Calculated properties

model SiOCH: methylated a-SiO2, 2.8 Si-CH3 nm⁻², 1.4 OH nm⁻², dichlorodimethylsilane adsorbed, 1.45 nm² cell / transition-state theory on rev-vdW-DF2//r²SCAN+rVV10 (remark: not checked against measurements; one patch of a glass that a learned potential made; the slab may have a lower form) / Arrhenius activation energy for molecular desorption (250 °C) 0.46 eV / log10(k_des/s⁻¹) for molecular desorption at 150 °C 10.9 / log10(k_des/s⁻¹) for molecular desorption at 250 °C 12.0 / log10(k_des/s⁻¹) for molecular desorption at 350 °C 12.7 / log10(k_des/s⁻¹) for molecular desorption at 450 °C 13.1
SiClOCH3* → CH3O* + SiCl* on Si-terminated NbSi2(10-12) / harmonic transition-state theory on r²SCAN+rVV10//rev-vdW-DF2 (remark: the same calculation in rev-vdW-DF2 missed its lab check on barriers; the barrier may be too low, as DFT didn't follow the whole path) / log10 of the forward rate constant in s⁻¹ at 200 °C 10.9 / log10 of the forward rate constant in s⁻¹ at 300 °C 11.1 / log10 of the forward rate constant in s⁻¹ at 400 °C 11.4 / log10 of the reverse reaction rate per site in s⁻¹ at unit coverages and 300 °C 5.1
non-crystalline Si3N4 with 4.3 surface NH2 and 4.3 surface NH per square nanometer, reaction N-H* + Si2H6 → N-SiH3* + SiH4, 1.16 nm² cell, gas at 10 Pa / transition-state theory on r²SCAN+rVV10 (remark: this method missed its lab check on sticking probabilities; a lower path may exist; its edge-sharing tetrahedra may be unusually reactive; one patch of a glass that a learned potential made; the slab has a lower form; with estimated vibrations) / log10 of the net turnover frequency in s⁻¹ at 150 °C, neglecting competing reactions -10.2 / log10 of the net turnover frequency in s⁻¹ at 250 °C, neglecting competing reactions -8.1 / log10 of the net turnover frequency in s⁻¹ at 350 °C, neglecting competing reactions -6.6 / log10 of the net turnover frequency in s⁻¹ at 450 °C, neglecting competing reactions -5.5
substitutional defect Bi_Se in an unsupported 1T-PtSe2 sheet one monolayer thick / rev-vdW-DF2 (remark: such values missed their lab check) / (0/+1) CTL above the VBM 0.00 eV / donor ionization energy (0/+1) 1.30 eV / vacuum-referenced (+1/0) charge transition level -5.86 eV / acceptor ionization energy (−1/0) 0.78 eV / (−1/0) CTL below the CBM 0.52 eV / vacuum-referenced (0/-1) charge transition level -5.08 eV
pair of neutral As and Sn atoms in vacuum, lowest electronic state found, spin-unrestricted / scalar-relativistic PBE0 (remark: unlike r2SCAN's) / number of excess majority-spin electrons at a distance of 0.4 Å 3 / number of excess majority-spin electrons at a distance of 0.5 Å 1
SiMe4 adsorbed on AlN(0001), with NH2 on three in four of the top Al atoms and NH3 on the rest, coverage 1.00 per nm², intact / r²SCAN+rVV10 (remark: the slab has an unscreened polarization field) / deformation energy of the surface 0.00 eV / deformation energy of the adsorbate 0.01 eV / adsorbate-surface interaction energy relative to the deformed fragments -0.36 eV / dispersion component of the adsorption energy from the nonlocal correlation functional -0.26 eV
cleavage reaction C2H2(a) → 2 CH(a) on the CO-covered Rh(111) facet (6.0 CO per square nanometre), 1.01 nm² cell / r²SCAN+rVV10//rev-vdW-DF2 (remark: the same calculation in rev-vdW-DF2 missed its lab check on clean surfaces' barriers; the slab's lower magnetic state isn't used; the clean surface's value is doubtful) / change in transition-state energy from the clean surface, with both energies relative to the gas 0.09 eV
H2Se adsorbed on bare Ru(0001), coverage 0.99 per nm², intact / rev-vdW-DF2 (remark: the same calculation in r2SCAN+rVV10 missed its lab check; at best metastable, as a reacted form is lower in r2SCAN+rVV10) / adsorbate binding energy Eb (more negative = stronger binding) -1.10 eV
loss of Cl⁻ from TiCl2(NH2)2 on gas-phase electron attachment to leave neutral TiCl(NH2)2 / B2GP-PLYP-D3(BJ)//ωB97X-D3(BJ) (remark: not checked against measurements) / thermochemical threshold at 0 K 0.86 eV
hydrogen interstitial (H_i) in amorphous Ga-Zn oxide with Ga:Zn = 1:1, charge -1, as a hydroxyl whose O is bonded to Ga at 1.87 Å, Zn at 2.01 Å, with the next O 2.12 Å from H / r2SCAN meta-GGA (remark: a learned potential made the glass; this method's wavenumbers just missed their lab check) / harmonic O-H stretching frequency 3697 cm-1 / O–H bond length 0.967 Å / QB(H) 0.58 e
4-atom Cu cluster adsorbed on H-passivated Si(100)-2×1, one H bonded to every dimer atom, lowest form found, unreacted with the surface / DFT (PBEsol) (remark: the same calculation in r2SCAN+rVV10 missed its lab check; rests on an intact structure that is metastable against reacting with the surface; the flat form isn't level) / per-atom energy with the bulk metal as zero 1.15 eV / cluster binding energy per atom with respect to atoms in vacuum (> 0 if bound) 2.92 eV / reaction energy for dissociation into adsorbed fragments of 2 and 2 atoms 0.97 eV
bare NiAl (110) substrate, S atom (in F3S; bonded to 3 F, and to Ni of the surface) of reacted SF6 (split into F3S (on Ni) and 3 × F (on Al)), coverage 1.08 per nm² / PBEsol ΔSCF on r²SCAN+rVV10 geometries (remark: its lab check passed, but had no case like this; other products may be lower) / S 2p3/2 XPS peak position on a Fermi-referenced binding-energy scale calibrated with one measured line 167.24 eV
reaction MoOCl4(g) + 3 SiH4(g) → Mo(s) + 2 SiCl2(g) + SiH3OH(g) + 4 H2(g) / rev-vdW-DF2 (remark: this method missed its lab check, putting depositions too far uphill) / ΔE_elec of reaction -0.24 eV / thermodynamic driving force as ΔG of reaction at 200 °C, each gas at 1 bar -2.32 eV / thermodynamic driving force as ΔG of reaction at 300 °C, each gas at 1 bar -2.73 eV / thermodynamic driving force as ΔG of reaction at 400 °C, each gas at 1 bar -3.15 eV
CH3CC_ad → CH2CC_ad + H_ad on PtSi (011) (Si-terminated, axes b < a < c) / harmonic transition-state theory on rev-vdW-DF2 (remark: this method missed its lab check on barriers) / log10 of the forward rate constant in s⁻¹ at 200 °C 0.5 / log10 of the forward rate constant in s⁻¹ at 300 °C 2.5 / log10 of the forward rate constant in s⁻¹ at 400 °C 3.9 / log10 of the reverse reaction rate per site in s⁻¹ at unit coverages and 300 °C 1.0
CaGa4 (I4/mmm, tetragonal), r2SCAN structure / PBEsol + Boltzmann transport with a constant relaxation time (remark: the same calculation in r2SCAN missed its lab check on Hall coefficients for a constant mean free path; so anisotropic that a polycrystal's value can lie far from the mean) / ordinary RH (B ∥ a, B → 0, 295 K) -0.188 ×10⁻¹⁰ m³/C / low-field ordinary Hall coeff. (295 K, B ∥ c, n-type negative) 4.75 ×10⁻¹⁰ m³/C / ordinary RH at 295 K (low-field limit, directional average, negative if electron-like) 1.46 ×10⁻¹⁰ m³/C
6-atom Ru cluster on the bare α-MoO3(010) surface, unreacted with the surface / r²SCAN+rVV10 (remark: this method missed its lab check) / energy of the heaped or upright form less the flat-lying form -0.34 eV
an isolated pair of neutral H and Te atoms, lowest electronic state found, classical scattering by the repulsive part of the potential, by centre-of-mass energy / scalar-relativistic ωB97M-V (remark: not checked against measurements) / elastic momentum-transfer cross section Qm at 100 eV 1.21 Å² / elastic momentum-transfer cross section Qm at 300 eV 0.560 Å² / elastic momentum-transfer cross section Qm at 1000 eV 0.207 Å² / elastic momentum-transfer cross section Qm at 3000 eV 0.0668 Å²
Cl-covered Si0.5Ge0.5(100)-(2×1) in which both atoms of every dimer carry one Cl each, reaction Cl* + SiH3Me → H* + SiH2MeCl (SiH3Me = methylsilane), 1.22 nm² cell / r²SCAN+rVV10 (remark: one random arrangement of the alloy) / r(H–Ge) for the bond formed, product structure 1.53 Å
*CH3I → *CH3 + *I on the Hf/N-terminated HfN(100) facet / harmonic transition-state theory on rev-vdW-DF2 (remark: this method missed its lab check on barriers; the program warned about an electronic state; no saddle, as the path falls straight to the products; a reactant or product has no intact minimum) / log10 of the reverse reaction rate per site in s⁻¹ at unit coverages and 300 °C -9.1
an isolated pair of neutral H and C atoms, lowest electronic state found, relative to the separate atoms / scalar-relativistic Hartree-Fock (remark: not checked against measurements) / interaction potential at an internuclear distance of 0.6 Å 9.831 eV / interaction potential at an internuclear distance of 0.7 Å 3.267 eV / interaction potential at an internuclear distance of 0.8 Å -0.185 eV / interaction potential at an internuclear distance of 0.9 Å -1.877 eV
amorphous Al2O3 (7.2 OH per nm²) with Mo(NtBu)2(NMe2)2 chemisorbed at a surface O-H site as O-Mo(NtBu)2(NMe2)* after loss of one dimethylamine molecule, reaction Mo(NtBu)2(NMe2)* + H2 → MoH(NtBu)(NHtBu)(NMe2)*, 2.22 nm² cell / r²SCAN+rVV10 (remark: one patch of a glass that a learned potential made; the precursor's own reaction is doubtful; the slab has a lower form) / dTS(H–N) of the bond formed in the reaction 1.29 Å / dTS(Mo–H) of the bond formed in the reaction 1.86 Å / transition-state distance of the cleaved H-H bond 1.15 Å / lower limit of the transition-state imaginary frequency 1313 cm-1
acid dissociation [Ge(OH)2(H2O)] ⇌ [Ge(OH)3]⁻ + H⁺ in water / LC-ωPBE-D3(BJ)/SMD//B3LYP-D4 with no outer waters and a literature proton hydration energy (remark: the same calculation in ωB97M-V/SMD missed its lab check; the method's mean absolute error on like measurements is 4.1 log units) / −log Ka at 25 °C 7.1
one molybdenum atom on an unsupported 1H-MoS2 monolayer with two neighbouring sulfur vacancies on the upper side, where it lands from above / r²SCAN+rVV10 (remark: this method missed its lab check) / height relative to the layer mid-plane (negative below) 1.87 Å
amorphous In-Ga-Zn oxide (In:Ga:Zn = 2:1:1), In atom (neighbours O at 2.12, 2.13, 2.17, 2.17 and 2.32 Å; nearest metal Zn at 2.97 Å; 2.09 Å from the defect) with the most spin in its sphere at an O vacancy (charge +1; the missing O was bonded to 3 In and 1 Zn; nearest metals In at 2.1 Å, Zn at 2.2 Å, In at 2.3 Å, In at 2.5 Å and Ga at 3.3 Å) / LAK on r²SCAN geometries (remark: a learned potential made the glass; it may ionize in a larger cell; this form is never the stable one in HSE06) / s-channel spin population in the atom's projector augmented-wave sphere 0.055 electrons / p spin population ρp inside the atom's PAW sphere 0.039 electrons / atomic d spin population ρd within the PAW radius 0.007 electrons
gas-phase dissociative electron attachment e⁻ + SbEtCl2 → SbEtCl + Cl⁻ / B2GP-PLYP-D3(BJ)//ωB97X-D3(BJ) (remark: not checked against measurements) / thermochemical threshold at 0 K -0.07 eV
gas-phase oxidative addition Ir(C2H4)(acac) + NH3 → IrH(C2H4)(acac)(NH2), acac: acetylacetonate / transition-state theory with Eckart tunneling on PW6B95-D3(BJ)//ωB97X-D3(BJ) (remark: the same calculation in ωB97M-V missed its lab check on rates; overstated, as the saddle lies below the reactants; may be far slower at low pressure; the pair may be trapped as a complex) / log10(k∞/cm³ molecule⁻¹ s⁻¹) at 100 °C -9.3 / log10(k∞/cm³ molecule⁻¹ s⁻¹) at 200 °C -9.3 / log10(k∞/cm³ molecule⁻¹ s⁻¹) at 300 °C -9.6 / log10(k∞/cm³ molecule⁻¹ s⁻¹) at 400 °C -10.1
gas-phase reaction GeH3(NHMe) → GeH3 + NHMe / a collision-limit estimate on ωB97M(2)//PBE0-D3(BJ) (remark: not checked against measurements) / upper-bound log10 k(p→∞) at 200 °C, with k in s⁻¹ -17.8 / upper-bound log10 k(p→∞) at 300 °C, with k in s⁻¹ -11.5 / upper-bound log10 k(p→∞) at 400 °C, with k in s⁻¹ -7.1
vacancy of B beside an adatom of H in free-standing monolayer h-BN / r²SCAN+rVV10+SOC (remark: such values missed their lab check) / acceptor ionization energy (−1/0) 1.91 eV / vacuum-referenced (0/-1) charge transition level -4.14 eV
an isolated pair of neutral Zn and La atoms, lowest electronic state found / scalar-relativistic r²SCAN / ΔE from the lowest to the next-lowest electronic configuration found at R = 1.5 Å 0.28 eV / ΔE from the lowest to the next-lowest electronic configuration found at R = 1.6 Å 0.24 eV / ΔE from the lowest to the next-lowest electronic configuration found at R = 1.8 Å 0.04 eV / ΔE from the lowest to the next-lowest electronic configuration found at R = 2 Å 0.19 eV / ΔE from the lowest to the next-lowest electronic configuration found at R = 2.2 Å 0.30 eV / ΔE from the lowest to the next-lowest electronic configuration found at R = 2.4 Å 0.36 eV
SrZnSi (P6_3/mmc, hexagonal), r2SCAN structure / PBEsol + Boltzmann transport with a constant mean free path (remark: the same calculation in r2SCAN missed its lab check; the mean Hall coefficient's sign depends on the scattering that is assumed; may not be converged; so anisotropic that a polycrystal's value can lie far from the mean) / ordinary RH (B ∥ a, B → 0, 295 K) -15.4 ×10⁻¹⁰ m³/C / low-field ordinary Hall coeff. (295 K, B ∥ c, n-type negative) 3.29 ×10⁻¹⁰ m³/C / ordinary RH at 295 K (low-field limit, directional average, negative if electron-like) -9.14 ×10⁻¹⁰ m³/C
pair of neutral Ge and Pt atoms in vacuum, lowest electronic state found, head-on collision, by centre-of-mass energy / scalar-relativistic ωB97M-V (remark: not checked against measurements) / distance of closest approach r0 at E = 1000 eV 0.674 Å / distance of closest approach r0 at E = 3000 eV 0.4988 Å
adsorbed WOCl4 on W(110) / rev-vdW-DF2 (remark: this method missed its lab check on binding energies; some starts fell apart, so it may be short-lived) / free energy of adsorption with harmonic vibrational contributions at 200 °C and 10 Pa -3.34 eV / free energy of adsorption with harmonic vibrational contributions at 300 °C and 10 Pa -3.06 eV / free energy of adsorption with harmonic vibrational contributions at 400 °C and 10 Pa -2.78 eV